Computed values

Compound & Symmetry & Theory & Remark & Result \\
\hline
VPt9Al2 & P4/mmm & DFT (r2SCAN) & - & net magnetic moment 0.08 μB per atom \\
YPdGa2Al & I-4m2 & DFT (r2SCAN) & - & interband ε2 (3 eV) 12; interband ε2 (5 eV) 8.3 \\
WMoTeSeS2 & P3m1 & r2SCAN+rVV10 & - & states at the Fermi level 0.062 per eV per atom \\
BaS4Tm2 & No. 62 & hybrid DFT (HSE06) & 4f levels left out & calculated least direct gap 2.59 eV \\